Computed values

HSE gives W₃NbTa₂(010) (space group Cmmm) (20.4 Å thick film) (remark: doubtful: it includes the strain energy of another functional's geometry) a surface energy of 3.11 J m⁻². r²SCAN predicts that Co₂CdF₆ (space group P3̄1m) has an E_form of -2.31 eV atom⁻¹. rev-vdW-DF2 gives Co₂RhNb₂(100) (space group P4/mbm) (13.5 Å thick film) a density of states within about 0.2 eV of the Fermi energy of 0.969 states/eV per atom. DFT-LDA predicts that As₂S₂Se (space group P2₁/c) (remark: doubtful) has an orientationally averaged effective hole mass (harmonic average) of 0.807 mₑ. r²SCAN gives a neutral interstitial O atom (Oᵢ) in TaHf₅C₂ (space group P3m1) (32-site supercell) a largest atomic shift in the host crystal of 0.069 Å. r2SCAN+D3(BJ) predicts that a neutral Ga interstitial (Gaᵢ) in Ga₅Ta₆ (space group P6₃/mmc) (44-atom cell, Ta-rich growth conditions) has a defect formation energy of 0.30 eV. PET-OMat-S (machine-learned potential) predicts that SrFeRhAs2 (space group I-4m2) has a Hill-averaged shear modulus GH of 30.11 GPa, a VRH-averaged elastic modulus E of 78.71 GPa, an elastic tensor component C11 of 133.3 GPa, an elastic tensor component C12 of 53.92 GPa, an elastic tensor component C13 of 50.25 GPa and an elastic tensor component C33 of 70.84 GPa. GGA-PBEsol predicts that Ag₃FeF₇ (space group Cmmm) (remark: not the ground state) has a density of states within about 0.4 eV of the Fermi energy of 0.525 states/eV per atom, a degree of spin polarisation around EF of 37.81 % and a largest single-site spin moment (m_max) of 3.806 μ_B. HISS gives Ca on the Sr site (Ca_Sr) (site 1 of 2) in CuSr₂ (space group Pnma) (sublattice concentration 1/16) a density of states within about 0.4 eV of the Fermi energy of 0.675 states/eV per atom. SevenNet-0 (machine-learned potential) predicts that Ni₇Co₂Fe₃ (space group C2) (remark: without LO-TO splitting) has a highest phonon wavenumber at q = 0 (without LO–TO splitting) of 280 cm⁻¹. HSE predicts that a neutral Ba vacancy in BaPd2Ag4 (space group I4/mmm) (28-atom cell, from the pure elements) (remark: doubtful: it includes the strain energy of another functional's geometry) has a defect formation energy of 2.14 eV. HSEsol predicts that the (11-20) surface of AuInSb (space group P3m1) (12.2 Å film) (remark: doubtful: it includes the strain energy of another functional's geometry) has a surface energy of 0.63 J m⁻². HSE gives Zn₄CaSr₅ (space group P4/mmm) a theoretical energy band gap of 0.00 eV. HSE gives Ga on the Co site (Ga_Co) in NaH₃Co₂Mo₂O₁₀ (space group C2/m) (sublattice concentration 1/4) (remark: doubtful: the cell isn't fully relaxed) a substitution energy of 0.87 eV. optB86b-vdW gives Pt on the Pd site (Pt_Pd) (next to 4 Mg and 8 Pd) in Pd₆CoMg (space group P4/mmm) (sublattice concentration 1/24) a density of states within about 0.4 eV of the Fermi energy of 1.110 states/eV per atom, a degree of spin polarisation around EF of -32.96 %, a cell spin magnetic moment of 12.2 μ_B and a largest single-site spin moment (m_max) of 1.984 μ_B. r²SCAN predicts that the neutral O vacancy (V_O) in In₂La₄O (space group I4/mmm) (35-site supercell) has a density of states within about 0.4 eV of the Fermi energy of 0.819 states/eV per atom.